Calculated properties

aqueous-phase ligand exchange between [Ti(OH)4(H2O)2] and HF yielding [TiF(OH)3(H2O)2] + H2O; LC-ωPBE-D3(BJ)/SMD//B3LYP-D4 with no outer waters (remark: not checked against measurements, and ωB97M-V/SMD's mean absolute error on binding constants is 8.1 log units); log K at 25 °C 12.0
aqueous equilibrium [AsO2(OH)2]⁻ + C6H6O2 ⇌ [As(C6H4O2)(OH)4]⁻, ligand, in any protonation state: catecholate; LC-ωPBE-D3(BJ)/SMD//B3LYP-D4 with no outer waters (remark: not checked against measurements, and ωB97M-V/SMD's mean absolute error on binding constants is 8.1 log units); log K at 25 °C -0.6
the aqueous equilibrium [TaO(OH)3(H2O)2] + C4H4O4 ⇌ [Ta(C4H2O4)(OH)3(H2O)] + 2 H2O, ligand, in any protonation state: maleate; PBE0-D3(BJ)/SMD//B3LYP-D4 with 12 explicit outer waters (remark: not checked against measurements, and ωB97M-V/SMD's mean absolute error on binding constants is 1.8 log units); log K at 25 °C 4.6
formation of [MoCl3(OH)(H2O)2] and H2O from [MoOCl2(H2O)3], Cl⁻ and H⁺ in aqueous solution; r2SCAN-D4/SMD//B3LYP-D4 with no outer waters and a literature proton hydration energy (remark: not checked against measurements, and ωB97M-V/SMD's mean absolute error on binding constants is 8.1 log units); log K at 25 °C 10.7
substitution of NH3 for H2O in aqueous [Zr(OH)2(H2O)6]²⁺ to form [Zr(NH3)(OH)2(H2O)5]²⁺; LC-ωPBE-D3(BJ)/SMD//B3LYP-D4 with no outer waters (remark: not checked against measurements, and ωB97M-V/SMD's mean absolute error on binding constants is 8.1 log units); log K at 25 °C 3.7
aqueous equilibrium [NbO(OH)4(H2O)]⁻ + C4H6O6 ⇌ [NbO(C4H4O6)(OH)2]⁻ + 3 H2O, ligand, in any protonation state: L-tartrate; ωB97M-V/SMD//B3LYP-D4 with no outer waters (remark: not checked against measurements, and ωB97M-V/SMD's mean absolute error on binding constants is 8.1 log units); log K at 25 °C 13.7; standard Gibbs free energy change for the reaction at 25 °C -78.3 kJ mol⁻¹
aqueous-phase ligand exchange between [Zr(C3H2O4)(OH)2(H2O)3] and C3H4O4 yielding [Zr(C3H2O4)2(H2O)4] + H2O, ligand, in any protonation state: malonate; PBE0-D3(BJ)/SMD//B3LYP-D4 with no outer waters (remark: not checked against measurements, and ωB97M-V/SMD's mean absolute error on binding constants is 8.1 log units); log K at 25 °C 4.6
substitution of C2H4O2 for H2O in aqueous [Zr(OH)2(H2O)6]²⁺ to form [Zr(C2H3O2)(OH)(H2O)6]²⁺, ligand, in any protonation state: acetate; r2SCAN-D4/SMD//B3LYP-D4 with 12 explicit outer waters (remark: not checked against measurements, and ωB97M-V/SMD's mean absolute error on binding constants is 1.8 log units); log K at 25 °C 0.8